Simulation summary

When As4 Sn1 Y3 in Pm-3m is calculated with DFT (LDA), the density of states within about 0.4 eV of the Fermi level is 0.268 states/eV per atom, the shear modulus (Hill average) is 44.47 GPa, the Young's modulus (Hill average) is 113.3 GPa, the highest zone-centre vibration of the computed cell is 207.1 cm⁻¹, the energy of mixing from SnAs and YAs in the Fm-3m structure is 86.66 meV/atom and the Poisson's ratio (Hill average) is 0.274.